Crystal  Space group  Case  Theory  Remark  Result
Ta  Pm-3n  -  OFR2  -  density of states within about 0.2 eV of the Fermi level 0.936 states/eV per atom
Hf3TiC3N  Amm2  -  AM05  -  density of states within about 0.2 eV of the Fermi level 0.197 states/eV per atom
Mn2PtPdNi2  P4/mmm  -  vdW-DF-cx  -  density of states within about 0.2 eV of the Fermi level 1.024 states/eV per atom; spin polarisation near the Fermi level -15.49 %; largest spin moment on one atom 3.513 μB
Ni2AlB2  #65  -  DFT (PBEsol)  -  density of states within about 0.2 eV of the Fermi level 0.238 states/eV per atom
WRhNi2  I4/mmm  -1.5% biaxial strain in the (100) plane  DFT (PBEsol)  doubtful: the average over energy may be far from the value at the Fermi level itself, and can even change the other way  density of states within about 0.2 eV of the Fermi level 0.704 states/eV per atom
CdCoO2  P4/mmm  -  DFT (PBEsol)  -  density of states within about 0.2 eV of the Fermi level 1.123 states/eV per atom; mean Fermi velocity 1.041 10⁵ m/s; spin polarisation near the Fermi level -95.65 %; shear modulus (Hill average) 38.19 GPa; Young's modulus (Hill average) 106.5 GPa; elastic constant C11 225.9 GPa
B2 VRu  #221  external pressure of 4 GPa  SCAN  -  density of states within about 0.2 eV of the Fermi level 1.471 states/eV per atom; mean Fermi velocity 3.398 10⁵ m/s
La2CoNiCu2Si4  #99  +3% (110) biaxial strain  LAK  doubtful  density of states within about 0.2 eV of the Fermi level 0.498 states/eV per atom
Fe2RhCo2NiGa2  #115  -  AM05+SOC  -  density of states within about 0.2 eV of the Fermi level 0.846 states/eV per atom; largest spin moment on one atom 2.834 μB; largest orbital moment on one atom, in size 0.064 μB
Hf4AgIn3  I4/mmm  +3% biaxial strain in the (100) plane  DFT (PBEsol)  -  density of states within about 0.2 eV of the Fermi level 0.777 states/eV per atom; energy relative to the unstrained cell 14.70 meV/atom; mean in-plane stress, positive in tension 3.761 GPa
TaRhAu  #107  -2.4% (001) biaxial strain  DFT (r2SCAN)  -  density of states within about 0.2 eV of the Fermi level 0.527 states/eV per atom; mean Fermi velocity 4.128 10⁵ m/s; energy relative to the unstrained cell 22.80 meV/atom; mean in-plane stress, positive in tension -9.262 GPa
W2Co3Al  P4/mmm  on the lattice of Ti2Co3Al  TPSS  -  density of states within about 0.2 eV of the Fermi level 0.762 states/eV per atom; spin polarisation near the Fermi level -9.40 %; largest spin moment on one atom 1.577 μB
Pd3SnSSe4  #156  -  DFT (LDA)  -  density of states within about 0.2 eV of the Fermi level 0.423 states/eV per atom
A15 V3Pd  #223  applied [110]–[001] shear of +1.2%  hybrid DFT (HSE06)  -  density of states within about 0.2 eV of the Fermi level 1.129 states/eV per atom; energy relative to the unstrained cell 0.472 meV/atom; shear stress 0.940 GPa
double perovskite Sr2CuWO6  -  +1.5% (100) biaxial strain  DFT (r2SCAN)  -  density of states within about 0.2 eV of the Fermi level 0.292 states/eV per atom; energy relative to the unstrained cell 3.808 meV/atom; mean in-plane stress, positive in tension 3.454 GPa
Pt2Si3  #194  -  r2SCAN-L  -  density of states within about 0.2 eV of the Fermi level 0.300 states/eV per atom
Co3Pd5  #123  +3% (001) biaxial strain  DFT (LDA)  -  density of states within about 0.2 eV of the Fermi level 1.168 states/eV per atom; spin polarisation near the Fermi level -74.56 %; largest spin moment on one atom 1.965 μB; magnetocrystalline anisotropy (positive for an easy axis) -0.089 meV/atom; magnetocrystalline anisotropy per volume (positive for an easy axis) -1.089 MJ/m³; orbital moment of the most magnetic element 0.097 μB
Ni3AuSe  #221  -  DFT (PBEsol)  -  density of states within about 0.2 eV of the Fermi level 0.591 states/eV per atom; elastic constant C11 311.3 GPa; elastic constant C12 37.27 GPa; elastic constant C44 -13.27 GPa
Ni5CuP  #123  -  DFT (r2SCAN)  -  density of states within about 0.2 eV of the Fermi level 1.029 states/eV per atom
Mn5InAl4  #123  -  MS0  -  density of states within about 0.2 eV of the Fermi level 0.426 states/eV per atom; spin polarisation near the Fermi level -35.75 %; largest spin moment on one atom 2.672 μB
UCo2Si2  P4/nmm  -  DFT (PBEsol)  -  density of states within about 0.2 eV of the Fermi level 1.510 states/eV per atom; spin polarisation near the Fermi level 39.87 %; largest spin moment on one atom 0.303 μB; shear modulus (Hill average) 62.92 GPa; Young's modulus (Hill average) 170.9 GPa; elastic constant C11 297.2 GPa
AgSn  #221  -  DFT (LDA)  -  density of states within about 0.2 eV of the Fermi level 0.351 states/eV per atom; mean Fermi velocity 12.23 10⁵ m/s
Ni2InCuSn4  #164  at the lattice parameters of Ni2PdCuSn4  DFT (r2SCAN)  -  density of states within about 0.2 eV of the Fermi level 0.369 states/eV per atom; shear modulus (Hill average) 49.19 GPa; Young's modulus (Hill average) 131.4 GPa; elastic constant C11 199.8 GPa; elastic constant C12 118.0 GPa; elastic constant C13 96.46 GPa
BeHgSi2N4  #21  -  mBEEF  -  density of states within about 0.2 eV of the Fermi level 0.193 states/eV per atom